compound & symmetry & system & method & remark & result \\
\hline
orthorhombic NbHf2TiSi4 & Pmmm & - & r2SCAN & doubtful: it includes the strain energy of another functional's geometry & formation enthalpy -0.42 eV/atom \\
trigonal Ga2Cd2O5 & P-3m1 & external pressure of 4 GPa & PBE0@PBE & - & calculated minimum direct band gap 2.880 eV \\
trigonal MoWS2Se2 & P3m1 & ε = +2% along [11-20], all other strain components zero & PBE+D3(BJ) & - & average nearest-neighbour interatomic distance 2.447 Å; shortest S nearest-neighbour distance 2.403 Å; maximum distance from S to its first-shell neighbors 2.423 Å \\
monoclinic ZrHfCo4Si4 & C2/m & +0.75% uniaxial strain parallel to [001] & WC & - & mean density of states in a window of roughly ±0.2 eV centred on EF 0.553 states/eV per atom \\